Computed values

Task: estimate the HSE06 result for a K_Ba center in double perovskite Ba2MgMoO6.
Answer: (+/0) thermodynamic transition level above the valence band edge 0.60 eV, (+/0) thermodynamic transition level below the conduction band edge 2.86 eV, (0/-) thermodynamic transition level above the valence band edge 0.64 eV and (0/-) thermodynamic transition level below the conduction band edge 2.82 eV

Q: What does r2SCAN+rVV10 with HSE06 band edges give for a v_Se center in BaHgSe2 (space group Pmc21) (site 2a at 0 0.23 0.62, in the growth that favours it most) (remark: further charges may be stable)?
A: The E_form (EF at midgap) is 1.05 eV.

Task: estimate the HSE06 result for a N_S center in BaTeS3 (space group Pnma) (site 8d at 0.12 0.51 0.84).
Answer: (3+/2+) thermodynamic transition level above the valence band edge 0.07 eV, (3+/2+) thermodynamic transition level below the conduction band edge 2.61 eV, (0/-) thermodynamic transition level above the valence band edge 1.15 eV and (0/-) thermodynamic transition level below the conduction band edge 1.54 eV

Task: estimate the r2SCAN result for the (111) surface of Co2VSn (space group Fm-3m) (ending in Co over Sn and, on the other side, ending in V over Co).
Answer: mean specific surface energy 2.23 J m-2 and azimuthally averaged mean surface stress (tensile > 0) -0.2 N/m